Ta5VCN5 [P3m1], neutral Ta vacancy (site 4 of 5), 48-atom cell, from the pure elements by DFT-PBEsol -> ΔEf 4.28 eV
Sr3AsClBr2 [P4/mmm], neutral Br-on-Cl antisite, supercell size: 28 atoms, reference: pure elements by DFT-r2SCAN -> ΔEf 0.32 eV
NaAgF4 [I4/mcm], neutral Na-on-Ag antisite, supercell size: 24 atoms, reference: pure elements by DFT-PBEsol (remark: doubtful: the cell, or its vacuum, may be too small for this result) -> ΔEf 0.36 eV
LaAlGe (lanthanum aluminum germanide) [P-6m2], neutral La vacancy, supercell size: 24 atoms, reference: pure elements by DFT-PBEsol -> ΔEf 3.85 eV
ZrNbNiP [P2_1/m], neutral Ni-on-Zr antisite, supercell size: 32 atoms, reference: pure elements by r2SCAN+rVV10 (remark: doubtful: it includes the strain energy of another functional's geometry) -> ΔEf 3.00 eV
Mg2PtPd3 [Cmmm], neutral Pt-on-Mg antisite, supercell size: 36 atoms, reference: pure elements by DFT-r2SCAN -> ΔEf 1.20 eV
GaAl5 [P-3m1], neutral Ga-on-Al antisite (site 1 of 3), Ga-rich limit, 24-atom supercell by optB86b-vdW (remark: doubtful: it includes the strain energy of another functional's geometry) -> ΔEf 0.17 eV
Si7C [I-42m], neutral native C interstitial, Si-rich limit, 32-atom supercell by DFT-HSE06 (remark: doubtful: it includes the strain energy of another functional's geometry) -> ΔEf 2.29 eV
Mo9NiSi6 [C2], neutral Ni-on-Mo antisite (6-fold site), 32-atom cell, from the pure elements by DFT (LDA) (remark: doubtful: it includes the strain energy of another functional's geometry) -> ΔEf -0.61 eV
MgPbSn4Se6 [P2/m], neutral O in an interstitial position, supercell size: 24 atoms, reference: pure elements by rSCAN (remark: doubtful: it includes the strain energy of another functional's geometry) -> ΔEf -1.08 eV
CaPdIn4 [P2_1/m], neutral In vacancy (next to 6 In), supercell size: 24 atoms, reference: pure elements by DFT-r2SCAN -> ΔEf 1.06 eV
MnCoP6 [C2/m], neutral Co-on-Mn antisite, supercell size: 32 atoms, reference: pure elements by DFT-PBEsol -> ΔEf -1.13 eV
Ca2Pd3AuSi4 [P-4m2], neutral Ca vacancy, supercell size: 40 atoms, reference: pure elements by DFT-r2SCAN -> ΔEf 3.72 eV
YSc2AlN4 [C2/m], neutral Y-on-Al antisite, supercell size: 32 atoms, reference: pure elements by SevenNet-l3i5 (machine-learned potential) -> ΔEf -1.40 eV
TiNbCo6 [Fm-3m], neutral Co vacancy, supercell size: 32 atoms, reference: pure elements by DFT-PBEsol (remark: doubtful: the cells may be in different spin or electronic states, so their differences needn't come from the stated change) -> ΔEf 2.19 eV
MgCuP [F-43m], neutral Cu-on-Mg antisite, supercell size: 24 atoms, reference: pure elements by DFT-PBEsol -> ΔEf 1.12 eV
Hf5ZrC3N3 [Amm2], neutral C vacancy (next to 6 Hf), 24-atom cell, from the pure elements by DFT-r2SCAN -> ΔEf 2.18 eV
Ir7Zn [Fm-3m], neutral Ir-on-Zn antisite, Ir-rich limit, 32-atom supercell by DFT-r2SCAN (remark: doubtful) -> ΔEf 0.22 eV
HfTiSi4 [F222], neutral Ti-on-Hf antisite, supercell size: 36 atoms, reference: pure elements by DFT-PBEsol -> ΔEf -0.23 eV
CaInGaF6 [P312], neutral H in an interstitial position, supercell size: 27 atoms, reference: pure elements by SCAN+rVV10 (remark: doubtful: it includes the strain energy of another functional's geometry) -> ΔEf 1.65 eV
ZrAgZnSn [Pmmm], neutral Zr-on-Zn antisite, supercell size: 32 atoms, reference: pure elements by BEEF-vdW (remark: doubtful: it includes the strain energy of another functional's geometry) -> ΔEf 0.50 eV
CaIrAl4Si2 [P4/mmm], neutral Ir-on-Al antisite, supercell size: 32 atoms, reference: pure elements by PET-OMat-S (machine-learned potential) -> ΔEf 0.27 eV
In3Al5N7P [P3m1], neutral In-on-Al antisite (site 5 of 5), supercell size: 48 atoms, reference: pure elements by DFT-HSE06 (remark: doubtful: it includes the strain energy of another functional's geometry) -> ΔEf 1.86 eV
V2Ir9Cu [P4/mmm], neutral Ir vacancy (site 4 of 4), supercell size: 48 atoms, reference: pure elements by DFT-r2SCAN -> ΔEf 2.25 eV